Calculated properties

DFT-PBEsol predicts that Cd substituting for Bi in Pd3Bi2MnO8 (P-1) (1 in 4) has a substitution energy of 0.52 eV.
DFT-PBEsol gives Y substituting for La in La2Ni9Si (Cmmm) (1 in 6) a substitution energy of -0.38 eV.
DFT-PBEsol predicts that Ti-site Ru in MoSi2-type Ti2Pd (I4/mmm) (1 of 18 replaced) has a substitution energy of 0.54 eV.
DFT-PBEsol gives Ni-site Cu (6-fold site) in Ni-Ag-Al compound Ni2AgAl3 (P3m1) (1 of 8 replaced) a substitution energy of 0.68 eV.
DFT-PBEsol predicts that Al-site Ag in trititanium aluminide (P6_3/mmc) (1 of 6 replaced) has a substitution energy of 1.48 eV.
r2SCAN+rVV10 gives Co-site Zn in Co-Pt-Ni-Al compound CoPtNi2Al2 (P4mm) (1 of 4 replaced) (remark: doubtful: it includes the strain energy of another functional's geometry) a substitution energy of -0.03 eV.
DFT-HSE06 gives W-site Y in monoclinic nickel tungsten oxide (1 of 4 replaced) (remark: not the ground state; doubtful: it includes the strain energy of another functional's geometry) a substitution energy of 2.81 eV.
BLYP predicts that Nb-site Pb in Ta-Nb-W compound TaNbW2 (F-43m) (1 of 8 replaced) (remark: doubtful: it includes the strain energy of another functional's geometry) has a substitution energy of 2.97 eV.
BEEF-vdW predicts that Ga substituting for Zn (site 1 of 4) in Ta3MoZn8 (P3m1) (1 in 24) (remark: doubtful: it includes the strain energy of another functional's geometry) has a substitution energy of -0.32 eV.
DFT-PBEsol gives Rh-site Fe in Hf-Rh-Cu-Al compound Hf3RhCu2Al3 (P31m) (1 of 6 replaced) a substitution energy of 1.46 eV.
DFT (LDA) gives P-site C in Zr5P2S4 (R-3m) (1 of 6 replaced) (remark: doubtful: it includes the strain energy of another functional's geometry) a substitution energy of 1.35 eV.
DFT-PBEsol predicts that Si-site Ga in B2 iron monosilicide (1 of 16 replaced) has a substitution energy of 0.71 eV.
DFT-PBEsol gives Nb-site Hf in Nb-Mn-Rh compound NbMnRh6 (P4/mmm) (1 of 4 replaced) a substitution energy of -0.61 eV.
DFT-HSE06 predicts that Ba-site Ac in barium yttrium oxide (Cmcm) (1 of 4 replaced) has a substitution energy of 0.15 eV.
WC gives Hf-site Y in tetragonal perovskite strontium hafnium oxide (1 of 6 replaced) (remark: doubtful: it includes the strain energy of another functional's geometry) a substitution energy of 3.43 eV.
DFT-r2SCAN predicts that S-site F in Cu3AsS4 (P-43m) (1 of 16 replaced) has a substitution energy of -2.18 eV.